Computed values

| Compound | System | Functional | Remark | ΔEB(Si 2p) relative to the same atom in the defect-free system [eV] |
|---|---|---|---|---|
| SiO2-covered Si(111) | Si atom (bonded to 3 O at 1.62 to 1.63 Å and 1 Si at 2.38 Å; 1.3 Å from the defect's centre; 6.0 Å into the amorphous SiO2 from the interface) at an O vacancy (charge 0; 5.1 Å into the amorphous SiO2 from the interface) in a stack | r²SCAN ΔSCF on HSE06 geometries | atoms' shifts narrowly missed their lab check; one small model of the interface; the frozen core made Si's shifts 12% too large in test molecules | -0.66 |